Computed values

1. aniline adsorbed on fluorinated monoclinic ZrO2(001), with 7.5 bridging F per nm², non-dissociative adsorption, θ = 0.93 nm⁻²: ωB97M-V//r²SCAN+rVV10 (remark: not checked against measurements) electronic adsorption energy ΔE$_{ads}$, exothermic negative -1.63 eV
2. otherwise H-covered Ge(001)-2×1, reaction In(CH3)3(g) → In(CH3)2* + CH3* (dissociative adsorption) at the two atoms of one dimer (bare Ge and bare Ge), 2.56 nm² cell: r²SCAN+rVV10 (remark: not checked against measurements) ΔE$_{ads}$ before reaction (negative if bound) -0.83 eV, reaction energy relative to the separated reactants -2.53 eV